Computed values

## C14H16N2 in P21/c
r2SCAN+rVV10 results
me*: 3.90 m₀

## Cs2CaZnAs2 in Ibam
r2SCAN+rVV10 results
me*: 0.52 m₀